Calculated properties

[r2SCAN+rVV10] orthorhombic CrRu2(100) surface (Pnma), 7.7 Å thick film: work function = 4.48 eV
[r²SCAN] BaZn2Ga6 (P4/mmm) (remark: doubtful): electronic density of states near the Fermi level (within about 0.4 eV) = 0.326 states/eV per atom
[SG4] tetragonal Hf4ZrC2N3 (I4mm), neutral C-on-N antisite defect (site 3 of 3), 50 atoms per supercell, pure elements as reference (remark: doubtful: it includes the strain energy of another functional's geometry): energy of formation = 1.44 eV
[r2SCAN+D3(BJ)+SOC] ZrVS2Se2 (P2/m): magnetization M = 0.18 μB/atom